Simulation summary

Crystal	Space group	System	Method	Remark	Result
Al<sub>2</sub>BN<sub>2</sub>Sb	P3m1	-	DFT (LDA)	-	density of states within about 0.4 eV of the Fermi level 0.116 states/eV per atom
Zr4MoGa3	I4/mcm	at 16 GPa	r2SCAN+SOC	-	density of states within about 0.4 eV of the Fermi level 0.796 states/eV per atom
CoCu<sub>2</sub>S<sub>3</sub>	Pmmn	-	r2SCAN-L	-	density of states within about 0.4 eV of the Fermi level 0.658 states/eV per atom
ZrTi5S8	Cmmm	+3% uniaxial strain along [001]	optB88-vdW	-	density of states within about 0.4 eV of the Fermi level 0.772 states/eV per atom
Ag<sub>2</sub>GeS<sub>3</sub>	Cm	-	rVV10	-	density of states within about 0.4 eV of the Fermi level 0.405 states/eV per atom
Al<sub>5</sub>NiAgBa	C2/m	+1.5% uniaxial strain along [010], other dimensions held	optPBE-vdW	-	density of states within about 0.4 eV of the Fermi level 0.330 states/eV per atom
NbYN<sub>2</sub>	P3m1	P3m1 order with 12% unlike pairs	v2-sregTM	-	density of states within about 0.4 eV of the Fermi level 0.316 states/eV per atom
NiPdMo<sub>2</sub>Si<sub>2</sub>	F-43m	-	DFT-r2SCAN	-	density of states within about 0.4 eV of the Fermi level 0.660 states/eV per atom; spin polarisation near the Fermi level 48.33 %; largest spin moment on one atom 1.566 μB
CoFeSr<sub>6</sub>C<sub>8</sub>	P-1	on the lattice of Ba6FeCoC8	DFT-HSE06	-	density of states within about 0.4 eV of the Fermi level 0.276 states/eV per atom; spin polarisation near the Fermi level -24.60 %; largest spin moment on one atom 2.388 μB
FePdPt2Ni4	P-4m2	at 3 GPa	DFT-PBEsol	-	density of states within about 0.4 eV of the Fermi level 1.202 states/eV per atom; spin polarisation near the Fermi level -38.75 %; largest spin moment on one atom 2.879 μB
Nb<sub>5</sub>TaC<sub>6</sub>	Amm2	-	optB88-vdW	-	density of states within about 0.4 eV of the Fermi level 0.755 states/eV per atom
TiIn<sub>2</sub>Te<sub>3</sub>	P2<sub>1</sub>/m	-	DFT (LDA)	-	density of states within about 0.4 eV of the Fermi level 0.569 states/eV per atom
WTiSi2C4	P3m1	P3m1 order with 10% unlike pairs	DFT-HSE06	-	density of states within about 0.4 eV of the Fermi level 0.222 states/eV per atom
WGeSi<sub>2</sub>O<sub>8</sub>	P3	-	DFT-r2SCAN	-	density of states within about 0.4 eV of the Fermi level 0.440 states/eV per atom
NbPt3	P21/m	at 15 GPa	revTPSS	-	density of states within about 0.4 eV of the Fermi level 0.494 states/eV per atom
In5AlP4Bi2	P3m1	-	r2SCAN+SOC	-	density of states within about 0.4 eV of the Fermi level 0.134 states/eV per atom
AuAg<sub>12</sub>Sb<sub>3</sub>	Fmm2	-	DFT-HSE06	doubtful: the average over energy may be far from the value at the Fermi level itself, and can even change the other way	density of states within about 0.4 eV of the Fermi level 0.206 states/eV per atom
Al<sub>5</sub>Ir<sub>3</sub>Co<sub>3</sub>Ge	Cmm2	-	OFR2	-	density of states within about 0.4 eV of the Fermi level 0.272 states/eV per atom; spin polarisation near the Fermi level 41.28 %; largest spin moment on one atom 0.727 μB
Ti3TaAl2N2	P-3m1	P-3m1 order with 0% unlike pairs	DFT-PBEsol	-	density of states within about 0.4 eV of the Fermi level 0.391 states/eV per atom; energy relative to the P3m1 order 10.88 meV/atom
Pt<sub>6</sub>GeSi<sub>2</sub>	Fmmm	-	DFT-PBEsol	-	density of states within about 0.4 eV of the Fermi level 0.273 states/eV per atom
Ge<sub>2</sub>Si<sub>11</sub>C	Imm2	+2.4% biaxial strain in the (100) plane	DFT-r2SCAN	-	density of states within about 0.4 eV of the Fermi level 0.046 states/eV per atom; energy relative to the unstrained cell 14.72 meV/atom; mean in-plane stress, positive in tension 5.087 GPa
VAg<sub>3</sub>Sc<sub>3</sub>Se<sub>8</sub>	R-3m	-	DFT-r2SCAN	-	density of states within about 0.4 eV of the Fermi level 0.392 states/eV per atom; spin polarisation near the Fermi level 38.09 %; largest spin moment on one atom 1.680 μB
WTa<sub>3</sub>Se<sub>8</sub>	R-3m	-	DFT-HSE06	-	density of states within about 0.4 eV of the Fermi level 0.404 states/eV per atom
Zr3TiSe4	Fdd2	-1.6% biaxial strain in the (100) plane	DFT-r2SCAN	-	density of states within about 0.4 eV of the Fermi level 0.480 states/eV per atom; energy relative to the unstrained cell 6.248 meV/atom; mean in-plane stress, positive in tension -3.317 GPa
Ni<sub>3</sub>Co<sub>3</sub>GeSi<sub>5</sub>	Pmm2	-	DFT (LDA)	-	density of states within about 0.4 eV of the Fermi level 0.454 states/eV per atom; spin polarisation near the Fermi level -16.17 %; largest spin moment on one atom 0.424 μB
PtMo<sub>5</sub>Nb<sub>6</sub>	Immm	-	DFT-r2SCAN	-	density of states within about 0.4 eV of the Fermi level 0.562 states/eV per atom
HfTi3CN2	P1	-0.8% uniaxial strain along [100]	DFT-PBEsol	-	density of states within about 0.4 eV of the Fermi level 0.344 states/eV per atom; energy relative to the unstrained cell 0.746 meV/atom; uniaxial stress, positive in tension -2.652 GPa
PtBa<sub>2</sub>LiO<sub>6</sub>	P4/mmm	P4/mmm order with 67% unlike pairs	DFT-r2SCAN	-	density of states within about 0.4 eV of the Fermi level 0.945 states/eV per atom; energy relative to the Fm-3m order 153.2 meV/atom
Zr5BSn3	P63/mcm	+0.5% uniaxial strain along [1-100]	DFT-PBEsol	-	density of states within about 0.4 eV of the Fermi level 0.589 states/eV per atom; energy relative to the unstrained cell 0.290 meV/atom; uniaxial stress, positive in tension 1.044 GPa
Mn<sub>3</sub>P	I-4	-	DFT-r2SCAN	-	density of states within about 0.4 eV of the Fermi level 0.582 states/eV per atom; spin polarisation near the Fermi level -19.60 %; largest spin moment on one atom 3.426 μB
Au<sub>8</sub>TaHf<sub>3</sub>	Immm	-	DFT-PBEsol	-	density of states within about 0.4 eV of the Fermi level 0.376 states/eV per atom
GaNiCo<sub>8</sub>W<sub>2</sub>	P3m1	-	TM	-	density of states within about 0.4 eV of the Fermi level 1.219 states/eV per atom; spin polarisation near the Fermi level -25.93 %; largest spin moment on one atom 1.670 μB